Simulation summary

When thermal ALD of MoSi2 on Mo/Si-terminated tetragonal MoSi2(110) from MoO2Br2, then SiH3CH3 (doses: 10 Pa for 2 s then 100 Pa for 10 s, with 5 s purges) is calculated with a mean-field microkinetic model on rev-vdW-DF2 (worse than guessing on published processes) (remark: this model missed its lab check; saturation is unsure, as dense layers rebuild the surface; no growth of MoSi2, with solid SiO2 favoured; that may be false, as this functional puts deposition too far uphill; a gap in growth may be false, as a full layer can jam in the model), the net growth per cycle (GPC) of Mo at 400 °C is 0.00 atoms/nm² and the net growth per cycle (GPC) of Si at 400 °C is 0.00 atoms/nm².